Computed values

Crystal & System & Functional & Remark & Result \\
\hline
α-cristobalite SiO2(101) with 4.9 single silanols per nm² & N atom (in C6H17N3Zr; bonded to 2 C and Zr; N-C 1.35 to 1.46 Å, N-Zr 2.10 Å) of the adsorbed product of the step O-Zr(NMe2)3* + H → O-Zr(NMe2)2(NMeCH2)* + H2 (earlier: Zr(NMe2)4 binds at O-H and loses NMe2 as HNMe2), coverage 0.61 per nm² & PBEsol ΔSCF on r²SCAN+rVV10 geometries & its lab check passed, but had no case like this; the product may have lower forms & N 1s core ionization energy (relative to the vacuum level of the surface with no adsorbate, calibrated using one experimental peak) 403.73 eV \\
β-Si3N4(0001) slab terminated by 6.0 NH2 and 6.0 NH per square nanometer of surface & N atom (in a molecule with no bond to the surface; bonded to 2 C and Zr; accepting an H bond from N; one of 3 alike) of intact adsorbed ZrCp(NMe2)3, adsorbate coverage of 0.67 per nm² & HSE06 ΔSCF on r²SCAN+rVV10 geometries & its lab check passed, but had no case like this & N 1s core ionization energy (relative to the vacuum level of the surface with no adsorbate, calibrated using one experimental peak) 402.27 eV; nitrogen 1s core-electron binding energy shift (ΔCEBE) from the same level in the substrate 1.83 eV \\
surface-hydroxylated m-HfO2(-111) (2.3 OH_t and 2.3 OH_br per nm²) & N atom (in C16H41HfN4; bonded to H, 2 C and Hf) of reacted Hf(NEt2)4 (turned into C16H41HfN4 (with H from the slab, on O)), adsorbate coverage of 0.57 per nm² & HSE06 ΔSCF on r²SCAN+rVV10 geometries & its lab check passed, but had no case like this; other products may be lower & N 1s core ionization energy (relative to the vacuum level of the surface with no adsorbate, calibrated using one experimental peak) 404.39 eV \\
clean GaN(10-10) & surface N atom (bonded to H and 3 Ga; level with the adsorbate-free surface's top heavy atom) beside reacted H2O (split into OH (on Ga) and H (on N)), adsorbate coverage of 1.01 per nm² & PBEsol ΔSCF on r²SCAN+rVV10 geometries & its lab check passed, but had no case like this; other products may be lower & N 1s core ionization energy (relative to the vacuum level of the surface with no adsorbate, calibrated using one experimental peak) 402.90 eV; nitrogen 1s core-electron binding energy shift (ΔCEBE) from the same level in the substrate 0.82 eV \\
H–Ge(100)(2×1) with one Ge–H bond per dimer atom & N atom (in C8H24N4Ta; bonded to 2 C and Ta; N-C 1.45 Å, N-Ta 1.97 Å; one of 3 alike) of the adsorbed product of the step Ge-H* + Ta(NMe2)5 → Ge-Ta(NMe2)4* + HNMe2, adsorbate coverage of 0.78 per nm² & r²SCAN ΔSCF on r²SCAN+rVV10 geometries & its lab check passed, but had no case like this; the product may have lower forms & N 1s core ionization energy (relative to the vacuum level of the surface with no adsorbate, calibrated using one experimental peak) 403.31 eV \\
(111)-oriented TiN with one NH on every N site of the next growth layer & surface N atom (bonded to 3 Ti, and to Zr of the adsorbate; level with the adsorbate-free surface's top heavy atom) beside the adsorbed product of the step N-H* + ZrCl4 → N-ZrCl3* + HCl, adsorbate coverage of 1.08 per nm² & r²SCAN ΔSCF on r²SCAN+rVV10 geometries & its lab check passed, but had no case like this; an idealized termination; the product may have lower forms & N 1s BE (vs. EF, one-point calibration to experiment) 396.01 eV; nitrogen 1s core-electron binding energy shift (ΔCEBE) from the same level in the substrate -1.21 eV; initial-state term of ΔEB(N 1s) relative to the substrate line -1.22 eV; core-hole screening contribution to the N 1s BE shift relative to the substrate signal 0.01 eV \\